[optB88-vdW//rev-vdW-DF2] decomposition of the MoO adsorbate to Mo and O adatoms on molybdenum (110) (remark: this method puts whole depositions too far uphill): reaction energy E_rxn, non-interacting separate adsorbates = -0.48 eV
[PBEsol] polar o-phase (Pca21) Hf0.5Zr0.5O2 containing uncompensated O vacancies at a site concentration of 1.56%, (001) thin film under -2% biaxial strain, one quasirandom Hf16Zr16O63 supercell (remark: not checked against measurements): mean static dielectric constant at fixed strain = 22.7, out-of-plane static dielectric constant at fixed strain = 23.8, average high-frequency dielectric constant ε∞ = 5.56, static dielectric constant along the long a axis at fixed strain = 20.0, strain-clamped static dielectric constant εbb = 24.2, static dielectric tensor component ε33 at fixed strain, with 3 along the polar axis c = 23.8
[HSE06 on r2SCAN geometries] gallium zinc oxide (amorphous, 1 Ga per 2 Zn), O atom (bonded to 1 Ga and 3 Zn; 3.10 Å from the defect) at an O vacancy holding one H (charge +1; as H on metal; the missing O was bonded to 2 Ga and 1 Zn; nearest metals Ga at 1.7 Å, Zn at 2.9 Å, Ga at 3.0 Å, Zn at 3.4 Å and Zn at 3.4 Å) (remark: such values missed their lab check; a learned potential made the glass): ¹⁷O C_Q = 2.71 MHz
[PBEsol on r2SCAN geometries] sodium interstitial in amorphous TiN, initially placed in the largest voids and relaxed, averaged over sites (remark: the same calculation in r2SCAN missed its lab check; a learned potential made the glass; the glass settled further at some sites; single hops understate the barrier to diffusion): minimum single-hop barrier = 2.03 eV, solution energy at the saddle point of the lowest-barrier hop, relative to bulk Na = 2.92 eV